DFT results

| Formula | Case | Method | Remark | Activation barrier (from the adsorbed state) [eV] |
|---|---|---|---|---|
| H-capped silicon (100)-(2×1) surface, one H on each atom of the dimers | reaction MoO2Cl2 → MoO2Cl* + Cl* (opening one of the surface's Si-Si bonds), simulation cell cross-section 1.18 nm² | r2SCAN+rVV10 | this method missed its lab check on barriers; a lower path may exist; a lower, reacted state exists; a spin crossing wasn't calculated; other bonds change too | 1.19 |